Computed values

| formula | space group | system | theory | remark | result |
|---|---|---|---|---|---|
| Pd2LaBaSb2 | P-3m1, no. 164 | neutral point defect V_Pd, 24-atom cell | HSE06 | doubtful | average DOS within approximately ±0.4 eV of the Fermi level 0.292 states/eV per atom |
| InAlS2 | C2/m | N substituting for S (2-fold site), 1 in 16 | r2SCAN | - | average DOS within approximately ±0.4 eV of the Fermi level 0.088 states/eV per atom |
| Au7GaSn2Sb2 | I4/mmm | - | r2SCAN+SOC | - | average DOS within approximately ±0.4 eV of the Fermi level 0.419 states/eV per atom |
| Co4VHf3Si4 | Pm, no. 6 | - | PBEsol | - | average DOS within approximately ±0.4 eV of the Fermi level 0.715 states/eV per atom; mixing energy relative to HfCoSi and VCoSi in the Pnma structure 15.66 meV/atom |